{"formula": "Cs2SiH6", "sg": "Fm-3m", "xc": "PET-OMAD-S (machine-learned potential)", "K0 [GPa]": 16}
{"formula": "tetragonal ordered Rb₀.₅Na₀.₅BeP", "sg": "P4mm", "xc": "PET-MAD-S 1.6 (machine-learned potential)", "K0 [GPa]": 28}